Simulation summary

Crystal	Space group	System	Theory	Result	measured
Ni3InGe2	P6/mmm, no. 191	-	r2SCAN meta-GGA	enthalpy of formation -0.27 eV per atom	-
YZrN2	R-3m	-	r2SCAN meta-GGA	mean atomic volume 13.2 Å3/atom	-
Ta5Ga3	I4/mcm	(411) surface	r2SCAN meta-GGA	surface energy γ 2.47 J m-2	-
4H-BaSrMn2O6	-	-	PBEsol+DMFT at 600 K with no U on the anions, paramagnetic, at long wavelengths	long-wavelength refractive index from DMFT 2.61	-
lithium strontium germanate	I-42m, no. 121	-	r2SCAN meta-GGA	largest principal value of the r2SCAN BTE lattice thermal conductivity tensor at 300 K 5.77 W/m·K	-
Pd5Au2Sn	I4/mmm, no. 139	-	r2SCAN+rVV10	enthalpy of formation -0.34 eV per atom	-
AlSiP	P3m1	temperature: 600, bands: hse06, carriers: electrons, doping: 19	perturbation theory (r2SCAN)	electronic dielectric constant supplied to AMSET 8.9	-
AgCdInSe3	Cm, no. 8	-	TASK	calculated VBM–CBM gap 0.91 eV	-
silicon monotelluride	Pnma, no. 62	-	r2SCAN meta-GGA	calculated VBM–CBM gap 0.26 eV	SiTe (amorphous): optical gap 1.24 eV (mobility edge to mobility edge transition, pump-probe reflectivity)
BaZnO2	P3121	-	HSE06, on the structure from r2SCAN, of the electrons alone, at long wavelengths	Δn (HSE06) 0.009; index of refraction calculated with HSE06 1.897	-
TiV3O9	Cc	-	r2SCAN+U, with HSE06's ε∞	highest phonon frequency at Γ with the non-analytical term correction 1018 cm⁻¹; birefringence Δn at zero frequency 0.502	-
SrCu2O4	I41/a, no. 88	temperature: 300	Boltzmann equation in PET-MAD, on a structure that the potential relaxed and DFT didn't	mean LTC at 300 K (phonon Boltzmann equation, machine-learned force field) 12.46 W/m·K; largest principal value of the lattice thermal conductivity tensor at 300 K (machine learning interatomic potential, phonon BTE) 12.47 W/m·K; phonon thermal conductivity κ_ph in the direction where it is lowest, from the Boltzmann equation with an ML potential at 300 K 12.43 W/m·K; highest-to-lowest directional ratio of lattice thermal conductivity κ_l at 300 K obtained by solving the BTE with a machine learning potential (MLP) 1.00; isotropic average of κ_l at 300 K in the absence of isotopic disorder (MLFF-based Boltzmann transport calculation) 12.54 W/m·K; avg. phonon linewidth/frequency (300 K, BTE, ML potential) 1.39 %	-